Simulation summary

harmonic transition-state theory on r2SCAN+rVV10//rev-vdW-DF2 run on SiHCl3* → SiHCl2* + Cl* over RuSi(110) in the CsCl structure type, Ru/Si-terminated, carrying 3.1 PF3/nm², 0.97 nm² cell (remark: the same calculation in rev-vdW-DF2 missed its lab check on clean surfaces' barriers; the path may rise further; only an estimate, as no saddle converged) finished: log10 k_fwd (s⁻¹) at 200 °C = 7.7, log10 k_fwd (s⁻¹) at 300 °C = 8.4, log10 k_fwd (s⁻¹) at 400 °C = 8.8, base-10 logarithm of the per-site reverse rate constant in s⁻¹ at 300 °C and unit coverages = 2.4, log10 of the reactive sticking coefficient at 300 °C, neglecting site blocking by the layer = -3.5
DFT (PBEsol) run on cubic Pt [#225], self-supporting film (orientation (111), thickness 0.68 nm), 3 atomic layers, with 7.5 Cl atoms/nm² adsorbed in an ordered layer on the top face (remark: this method missed its lab check on elements' work functions) finished: average work function of the top and bottom surfaces = 5.64 eV